Calculated properties

Crystal & Symmetry & Theory & Remark & Alloy formation enthalpy from the Fm-3m parent compounds LiCl and LiH [meV/atom] \\
\hline
Li$_2$HCl & P4/mmm, no. 123 & DFT-PBEsol & doubtful: the cell and its end members may not have kept one structure & 123.0 \\
Li$_4$H$_3$Cl & Pm-3m, no. 221 & PBE+D3(BJ) & doubtful: it includes the strain energy of another functional's geometry & 154.5 \\